Computed values

- CsPCl6 (space group F-43m): LDA effective mass of electrons 0.50 mₑ
- rhombohedral Ir₄P₄Se₃S (space group R3, rhombohedral): HLE16 effective mass of electrons 0.47 mₑ
- Bi2Se3 (space group Pccn): PBEsol (remark: doubtful) effective mass of electrons 0.37 mₑ [expt.: Bi2Se3 (R-3m): electron mass 0.155 m_e]
- monoclinic HfGeO₄ (space group P2₁/c, monoclinic): r²SCAN effective mass of electrons 0.45 mₑ
- Au2HgSiS3Se (space group Cm): PBEsol+D3(BJ) effective mass of electrons 0.35 mₑ
- tetragonal SrCuSCl (space group P4/nmm, tetragonal): PBEsol effective mass of electrons 0.40 mₑ
- trigonal KCdBiBr₆ (space group P312, trigonal): PBEsol (remark: doubtful: two programs disagree under PBEsol) effective mass of electrons 0.61 mₑ
- rhombohedral Pb₃Nb₂O₈ (space group R3̄m, rhombohedral): SG4 effective mass of electrons 1.45 mₑ
- orthorhombic MgHgZnTe₃ (space group Imm2, orthorhombic), applied [010]–[001] shear of +3.6%: r²SCAN effective mass of electrons 0.10 mₑ
- MgZn5S6 (space group C222), on the lattice of MgCd5S6: PBEsol+D3 effective mass of electrons 0.14 mₑ
- hexagonal CsScTe₂ (space group P6₃/mmc, hexagonal), with the lattice vectors of RbScTe₂: LDA effective mass of electrons 0.46 mₑ
- N2O (space group Pnma), at 8 GPa: r2SCAN+D3(BJ) (remark: doubtful) effective mass of electrons 2.88 mₑ
- orthorhombic ZrGeSiN₄ (space group Imma, orthorhombic), under biaxial strain of +1% in the (001) plane, other dimensions fixed: r²SCAN effective mass of electrons 0.37 mₑ
- rhombohedral ZrTeClI (space group R3m, rhombohedral): r2SCAN+D3(BJ) effective mass of electrons 1.15 mₑ
- rhombohedral CdTlN₃O₆ (space group R3, rhombohedral): r²SCAN effective mass of electrons 2.33 mₑ
- tetragonal NaInSnTe₄ (space group I4̄, tetragonal): HSE06 effective mass of electrons 0.50 mₑ